Calculated properties

When an O atom (bonded to 2 In and 1 Ga; 2.91 Å from the defect) at interstitial H (charge -1; as a hydroxyl; nearest metals Zn at 2.6 Å, In at 2.8 Å, In at 2.8 Å, Zn at 2.9 Å and Zn at 3.1 Å) in low-density a-InGaZnO4 model with ρ = 4.75 g·cm⁻³ is calculated with HSE06 on r²SCAN geometries (remark: such values missed their lab check; a learned potential made the glass; it may ionize in a larger cell; metals trap two of the electrons, and in HSE06 such forms are almost never as stable as charge +1), the electric quadrupole coupling constant C_Q of the O-17 nucleus is 4.48 MHz. When an O atom (bonded to 2 In and 2 Zn at 1.92 to 2.43 Å) in amorphous ternary oxide containing indium and zinc in a mole ratio of 1 to 3 (pristine structure from quench run 3) is calculated with r²SCAN with semicore states (remark: such values missed their lab check; a learned potential made the glass), the electric quadrupole coupling constant C_Q of the O-17 nucleus is -2.43 MHz. We ran LAK on r²SCAN geometries on an O atom (bonded to 2 Ga and 1 Zn; to 1 In and 2 Ga without the defect; 2.82 Å from the defect) at an O vacancy (charge 0; the missing O was bonded to 1 In and 2 Ga; nearest metals Ga at 1.2 Å, In at 1.9 Å, Ga at 2.1 Å, Ga at 3.3 Å and Zn at 3.4 Å) in amorphous phase of In-Ga-Zn-O with 2:1:2 cation stoichiometry (remark: such values missed their lab check; a learned potential made the glass; it may ionize in a larger cell) and found that its electric quadrupole coupling constant C_Q of the O-17 nucleus is 2.93 MHz. We ran HSE06 on r²SCAN geometries on an O atom (bonded to 3 In and 1 Ga; 3.76 Å from the defect) at interstitial H (charge -1; as a hydroxyl; nearest metals Ga at 2.5 Å, In at 2.6 Å, In at 2.8 Å, In at 2.9 Å and In at 3.0 Å) in amorphous ternary oxide containing indium and gallium in a mole ratio of 1 to 1 (remark: such values missed their lab check; a learned potential made the glass; metals trap two of the electrons, and in HSE06 such forms are almost never as stable as charge +1; includes a lasting rearrangement of the glass) and found that its electric quadrupole coupling constant C_Q of the O-17 nucleus is -2.07 MHz. We ran r²SCAN on an O atom (bonded to 4 In; 3.84 Å from the defect) at interstitial H (charge +1; as a hydroxyl; nearest metals Zn at 2.3 Å, In at 2.6 Å, Ga at 2.7 Å, In at 2.7 Å and In at 2.9 Å) in amorphous phase of In-Ga-Zn-O with 4:1:1 cation stoichiometry (remark: such values missed their lab check; a learned potential made the glass; includes a lasting rearrangement of the glass) and found that its electric quadrupole coupling constant C_Q of the O-17 nucleus is -1.18 MHz and its electric field gradient asymmetry parameter is 0.45. We ran LAK on r²SCAN geometries on an O atom (neighbours Ga at 1.85 Å (which has 4 O), Ga at 1.85 Å (4 O), Zn at 1.89 Å (3 O); 2.84 Å from the defect) at an O vacancy (charge 0; the missing O was bonded to 2 Ga and 1 Zn; nearest metals Ga at 1.5 Å, Ga at 1.8 Å, Zn at 2.7 Å, Ga at 3.4 Å and Zn at 3.5 Å) in amorphous phase of In-Ga-Zn-O with 1:3:2 cation stoichiometry (remark: such values missed their lab check; a learned potential made the glass) and found that its electric quadrupole coupling constant C_Q of the O-17 nucleus is 5.15 MHz and its electric field gradient asymmetry parameter is 0.24.